Simulation summary

hybrid DFT (HSE06) predicts that tungsten at the hafnium position (WHf) in o-hafnium dioxide in #29 (charge 0, spin 1, about C1 symmetry, nucleus: Hf with 7 O at 2.04 to 2.24 Å, 3.43 Å from the atom with the most spin) (remark: hardly checked against measurements for such a metal; the electron may be partly the host's own; the isotropic part lacks core polarization) has a smallest-magnitude principal value of the ¹⁷⁷Hf hyperfine tensor of 10.0 MHz, a ¹⁷⁷Hf A-tensor eigenvalue of intermediate magnitude of 10.5 MHz and a largest-magnitude principal value of the ¹⁷⁷Hf hyperfine tensor of 11.1 MHz.